Hf2IrPdSi2 [Pmc21], 1 + 1 superlattice
functional: HISS
density of electronic states g(E) within roughly 0.4 eV on either side of the Fermi level: 0.359 states/eV per atom

Ga₄AsPSb₂ [R3̄m], 2 + 2 superlattice
functional: PBEsol
crystal density: 6.432 g/cc
mean nearest-neighbor separation: 2.658 Å
a-axis length: 3.733 Å
unit-cell parameter c: 80.64 Å
average distance d_avg from P to the 6 nearest atoms: 2.545 Å
average distance d_avg from As to the 6 nearest atoms: 2.618 Å

ordered ScAs₀.₅Sb₀.₅ [R3̄m]
functional: r2SCAN
a-axis length: 3.997 Å
unit-cell parameter c: 19.91 Å
crystal density: 5.185 g/cc
mean nearest-neighbor separation: 2.804 Å
average distance d_avg from Sb to the 6 nearest atoms: 2.924 Å

BiLiSrTe₃ [P2₁/m]
functional: r2SCAN
E_form: -1.04 eV atom⁻¹

LiBS₂ [I4̄2d]
functional: LDA
average volume per atom: 14.1 Å³ per atom

DyH₃ [P6₃/mmc]
functional: r2SCAN
density of electronic states g(E) within roughly 0.4 eV on either side of the Fermi level: 0.922 states/eV per atom
spin polarization near E_F: -95.33 %
largest on-site spin moment: 4.800 Bohr magnetons

ordered Sr₁.₅Ca₁.₅Zn [Pmmm], 1 + 1 superlattice
functional: PBEsol
average volume per atom: 35.4 Å³ per atom

CdCoAuTa [I4̄m2]
functional: PBEsol
R at 589 nm: 54.52 %
index of refraction at 589 nm: 3.785
extinction coefficient at 589 nm: 3.224
index of refraction at 193 nm: 1.842
extinction coefficient at 193 nm: 1.906